Compound & Space group & Case & Method & Remark & Result \\
\hline
amorphous phase of GeO₂ & - & reaction Ge-O + H2 → Ge-H + H-O of one molecule with one Ge-O bond, one site chosen for a low-lying TS, d(Ge–O) = 1.77 Å, ∠Ge–O–Ge = 116°, 4 O on the attacked Ge, 2 Ge on the leaving O & transition-state theory on r²SCAN+rVV10 & not checked against measurements; a learned potential made the glass; reducing the cations instead may be far more favourable; no tunnelling or back reaction & log10 of the pre-exponential factor in s⁻¹ at 25 °C, including the zero-point contribution 10.2; intrinsic rate constant at 400 °C with the molecule in place at the bond (log10 of the value in s⁻¹) -0.7; log10 of the number of reactions per bond per second at 400 °C when equilibrated with the gas at 1 bar -3.5; log10 of the pre-exponential factor in s⁻¹ at 400 °C, including the zero-point contribution 10.0; intrinsic rate constant at 900 °C with the molecule in place at the bond (log10 of the value in s⁻¹) 3.7; log10 of the number of reactions per bond per second at 900 °C when equilibrated with the gas at 1 bar 0.9 \\
bare Ru(0001) surface & - & reaction Ru(chd)(CO)3 → Ru(chd)(CO)2* + CO* (Ru(chd)(CO)3 = tricarbonyl(1,3-cyclohexadiene)ruthenium) at a full inhibitor layer of 3-hexyne (bound by hexyne → C6H9* + ½ H2; 3.2 per nm²), at a gas pressure of 10 Pa, in a 1.57 nm² simulation cell & transition-state theory on optB88-vdW//r²SCAN+rVV10 & not checked against measurements; a higher saddle may lie on the way; from a constrained structure, not a true saddle; with estimated vibrations & Arrhenius activation energy at 250 °C, relative to the adsorbed state 1.59 eV; common logarithm of the forward reaction rate coefficient (per second, from the adsorbed state) at 250 °C -5.1; log10 of the rate constant of the reverse reaction in s⁻¹ at 250 °C -0.9; log10 of the reaction probability at 250 °C -18.5 \\
the gas-phase dissociative ionization e⁻ + CoF4 → CoF3⁺ + F + 2 e⁻ & - & - & B2GP-PLYP-D3(BJ)//ωB97X-D3(BJ) & not checked against measurements; a ground state's spin is unsure & thermodynamic energy threshold E_thr at 0 K 14.83 eV \\
reaction Ru(acac)2* → Ru(CH3C(O)CC(CH3)O)(acac)* + H* on Al-terminated RuAl(100) & - & acac: acetylacetonate & rev-vdW-DF2 & this method puts whole depositions too far uphill & ΔE_rxn (species adsorbed separately) -0.07 eV \\
MoCl on Mo(321) with 16.2 preadsorbed Si atoms per nm² & - & in-plane cell area 1.11 nm² & optB88-vdW//rev-vdW-DF2 & the same calculation in rev-vdW-DF2 missed its lab check on clean surfaces; an adsorbed state may be short-lived & adsorption energy relative to that on the clean surface (positive = destabilized) 0.55 eV \\
electron-impact fragmentation of SbOF gas into the cation SbF⁺ and the atomic anion O⁻ & - & - & r²SCAN-D4//ωB97X-D3(BJ) & not checked against measurements & thermodynamic energy threshold E_thr at 0 K 11.98 eV \\
polar orthorhombic Hf₀.₅Zr₀.₅O₂ (space group 29) with a cation-site Ti fraction of 6.25% & - & (111) layer under equibiaxial strain of +1%, one Hf₁₅Zr₁₅Ti₂O₆₄ special quasi-random cell, domain-wall-free polarization reversal through the tetragonal phase & DFT-LDA & not checked against measurements & polarization reversal barrier 54.7 meV per formula unit; energy difference between the reversed and initial states at fixed dopant positions 3.0 meV per formula unit; spontaneous polarization Ps (half the switched charge along c) 54.6 μC/cm2 \\
Zn4SeS3 & P-43m & Sb on Se's site, an ordered alloy & HSE & the host's gap may be too narrow; not checked against measurements & (0/1+) charge transition level above the VBM 0.67 eV; (0/1+) charge transition level below the CBM 2.37 eV; (1-/0) charge transition level above the VBM 1.33 eV; (1-/0) charge transition level below the CBM 1.70 eV \\
Al-doped polar orthorhombic (Pca2_1) Hf₀.₅Zr₀.₅O₂ with Al on 6.25% of cation sites, compensating vacancies on 1.56% and uncompensated vacancies on 1.56% of the O sites & - & zero stress, one Hf₁₅Zr₁₅Al₂O₆₂ special quasirandom structure (SQS) & r²SCAN+rVV10 & not checked against measurements & arithmetic mean of the Voigt and Reuss bulk moduli 197 GPa; isotropic aggregate shear modulus, (GV + GR)/2 91 GPa \\
surface decomposition of CH₃CC* to CH₂CC* + H* on the Si termination of tetragonal-phase MoSi₂(112) & - & - & rev-vdW-DF2 & not checked against measurements; the surface itself rearranges & ΔE_rxn (species adsorbed separately) 0.45 eV \\
reaction Ru(EtCp)2* + H* → Ru(EtCp)* + EtCpH* on Ru/Si-terminated CsCl-type RuSi(110) & - & EtCpH: 1-ethylcyclopentadiene & harmonic transition-state theory on optB88-vdW//rev-vdW-DF2 & the same calculation in rev-vdW-DF2 missed its lab check on barriers; the path may rise further; only an estimate, as no saddle converged & log10 of the forward rate constant in s⁻¹ at 200 °C, per site at unit coverages 7.9; log10 of the forward rate constant in s⁻¹ at 300 °C, per site at unit coverages 8.6; log10 of the forward rate constant in s⁻¹ at 400 °C, per site at unit coverages 9.2; log10 of the reverse rate constant in s⁻¹ at 300 °C, per site at unit coverages 2.1 \\
a 2-atom Ti cluster on monolayer 1T-HfS2 & - & lowest flat-lying form & r²SCAN+rVV10 & - & minimum Ti-Ti interatomic distance in the cluster 3.23 angstrom; shortest interatomic distance to S in the surface 2.29 angstrom; Σq_Bader over the cluster atoms 2.39 e; total Hirshfeld spin moment of the cluster 2.1 Bohr magnetons; adhesion energy from a single-point free-cluster reference at the supported geometry (positive if bound) 6.95 eV \\